Calculated properties

r2SCAN+rVV10 shifted to the HSE06 gap gives Tl2Sc2TeS6 [C2/m] a static refractive index n(0) of 3.03, an electronic dielectric constant of 9.15, a refractive index at 589 nm of 3.71, a birefringence in the long-wavelength limit of 0.206, a birefringence Δn at 589 nm of 0.652 and a direct optical absorption onset E_onset at 1 μm⁻¹ of 2.24 eV.